Simulation summary

compound, space group, system, theory, minimum Bi–F interatomic distance in charge state -3 [angstrom], Bi dopant offset from the lattice site at q = -3 [angstrom]
rutile MgF2, P4_2/mnm, Bi_Mg defect, DFT (r2SCAN), 2.37, 0.98